Simulation summary

DFT-LDA run on H4 Rb2 Zn1 (space group I4/mmm, no. 139) finished: elastic constant C13 = 11.53 GPa, elastic constant C33 = 38.88 GPa, elastic constant C44 = 8.44 GPa, Poisson's ratio (Hill average) = 0.249, longitudinal speed of sound in a polycrystal = 3.415 km/s, transverse speed of sound in a polycrystal = 1.975 km/s